formula	case	theory	remark	¹⁷O C_Q [MHz]
InGaZnO4 (amorphous, low density, 5.53 g/cm³)	O atom (bonded to 1 In, 1 Ga and 2 Zn; 2.44 Å from the defect) at an O vacancy (charge 0; the missing O was bonded to 2 In, 1 Ga and 1 Zn; nearest metals Ga at 1.4 Å, Zn at 1.6 Å, In at 2.5 Å, In at 2.9 Å and Ga at 3.1 Å)	HSE06 on r2SCAN geometries	such values missed their lab check; a learned potential made the glass; the sign means little, as η is near 1	2.67